Calculated properties

Q: What does PBEsol give for Cr2P4TaW (Amm2, orthorhombic) (at 6 GPa)?
A: The density of states within about 0.2 eV of the Fermi energy is 0.439 states/eV per atom.

Task: estimate the LDA result for Co3Fe2Ni3 (P-4m2, tetragonal) (+1% biaxial strain in the (001) plane, other dimensions held).
Answer: density of states within about 0.2 eV of the Fermi energy 0.829 states/eV per atom, spin polarisation in the vicinity of the Fermi level -36.11 %, maximum local spin moment 2.604 μ_B, strain energy E_s 3.072 meV atom⁻¹ and mean in-plane stress σ_∥ (positive = tensile) 5.041 GPa

Task: estimate the PBE result for Zr4C3N (Pm-3m).
Answer: density of states within about 0.2 eV of the Fermi energy 0.197 states/eV per atom

Q: What does PBE give for Cu2Co2AsSb (P4mm) (+1.5% uniaxial strain along [110], other dimensions held)?
A: The density of states within about 0.2 eV of the Fermi energy is 0.761 states/eV per atom, the spin polarisation in the vicinity of the Fermi level is 21.17 %, the maximum local spin moment is 0.298 μ_B, the strain energy E_s is 1.458 meV atom⁻¹ and the uniaxial stress (tension positive) is 2.304 GPa.

Q: What does PBE give for Co3Fe4Ni (Im-3m, cubic) (+1% uniaxial strain along [111])?
A: The density of states within about 0.2 eV of the Fermi energy is 1.064 states/eV per atom, the spin polarisation in the vicinity of the Fermi level is -71.72 %, the maximum local spin moment is 2.755 μ_B, the strain energy E_s is 0.935 meV atom⁻¹ and the uniaxial stress (tension positive) is 2.781 GPa.

Q: What does LDA give for ordered Rh2P0.5As0.5 (R-3m, rhombohedral)?
A: The density of states within about 0.2 eV of the Fermi energy is 0.336 states/eV per atom.

Task: estimate the LDA (VWN) result for Sn2PbSi (Pmm2) (+1.5% biaxial strain in the (001) plane, other dimensions held) (remark: doubtful).
Answer: density of states within about 0.2 eV of the Fermi energy 0.164 states/eV per atom

Q: What does PBEsol give for B4Co2NiPt (Pm, monoclinic) (-1.5% biaxial strain in the (100) plane, other dimensions held)?
A: The density of states within about 0.2 eV of the Fermi energy is 0.508 states/eV per atom, the strain energy E_s is 7.991 meV atom⁻¹ and the mean in-plane stress σ_∥ (positive = tensile) is -10.41 GPa.

Task: estimate the PBEsol result for AlPbY (Cmcm, orthorhombic).
Answer: density of states within about 0.2 eV of the Fermi energy 0.405 states/eV per atom

Q: What does LDA give for RhRu (C2, monoclinic) (-1% biaxial strain in the (010) plane)?
A: The density of states within about 0.2 eV of the Fermi energy is 0.929 states/eV per atom.

Q: What does PBEsol give for CoRh (P-6m2, hexagonal)?
A: The density of states within about 0.2 eV of the Fermi energy is 1.200 states/eV per atom, the average band velocity magnitude at E_F is 3.388 10⁵ m/s, the spin polarisation in the vicinity of the Fermi level is -12.67 % and the maximum local spin moment is 1.890 μ_B.

Q: What does PBE give for Ta2VMoP4 (Pm) (-1% uniaxial strain along [010])?
A: The density of states within about 0.2 eV of the Fermi energy is 0.387 states/eV per atom, the strain energy E_s is 0.983 meV atom⁻¹ and the uniaxial stress (tension positive) is -1.985 GPa.